HSE12 predicts that a neutral native Ag interstitial in Au3Ag2 in I4/mmm, #139 (25-atom cell) has an electronic DOS in a window of about ±0.4 eV centered on the Fermi energy of 0.200 states/eV per atom.
DFT (PBEsol) gives O substituting for C (next to 6 V) in ZrV3C4 in R-3m, #166 (1 in 16) an electronic DOS in a window of about ±0.4 eV centered on the Fermi energy of 0.428 states/eV per atom.
r2SCAN meta-GGA predicts that Pt3Pd2 (110) in I4/mmm, #139 (7.8 Å film) has a mean nearest-neighbour distance of 2.718 Å, a film thickness (nucleus to nucleus) of 5.951 Å and a minimum distance between any two atoms of 2.678 Å.
rSCAN gives In2Al2PSbAs2 in Cmm2 an effective mass of electrons of 0.11 m_0.
HSE06 hybrid DFT gives a neutral Ga vacancy defect in Ti5GaSi2 in I4/mcm, #140 (32-atom cell) an electronic DOS in a window of about ±0.4 eV centered on the Fermi energy of 0.799 states/eV per atom.
r2SCAN meta-GGA predicts that the (10-10) surface of MgLaCu2 in P63/mmc (7.9 Å film) has a surface energy of 1.22 J/m².
SevenNet-0+D3(BJ) (machine-learned potential) gives a 2D slab of LaTlI in P-3m1, #164 (2 layers) a cleaving energy of 0.25 J/m².
rVV10 predicts that a sheet of NiTa2S6 in C2/m (1 layer) has a cleaving energy of 0.42 J/m².
r2SCAN meta-GGA gives Ti5Co6Zn (001) in Immm, #71 (18.6 Å film) (remark: doubtful) a workfunction of 4.47 eV.
PBEsol+D3 predicts that gallium-III (100) in I4/mmm, #139 (11.2 Å film) (remark: doubtful) has an electronic DOS in a window of about ±0.2 eV centered on the Fermi energy of 0.452 states/eV per atom.
DFT (PBEsol) gives rock-salt neptunium arsenide (001) (5.7 Å film) a total magnetic moment per atom of 1.97 Bohr magnetons per atom.
HSE06 hybrid DFT gives InGaSSe (100) in Pmn21, #31 (11.7 Å film) a CBM depth below vacuum of 4.24 eV.